DFT results

r2SCAN predicts that the point defect W_Mg in sellaite (magnesium fluoride) has a distance from the W atom to its nearest neighbour, F (charge +1) of 2.05 Å, a displacement of the W atom from the lattice site (charge +1) of 0.00 Å, a distance from the W atom to its nearest neighbour, F (charge 0) of 2.09 Å, a displacement of the W atom from the lattice site (charge 0) of 0.01 Å, a distance from the W atom to its nearest neighbour, F (charge -2) of 2.02 Å and a displacement of the W atom from the lattice site (charge -2) of 0.83 Å.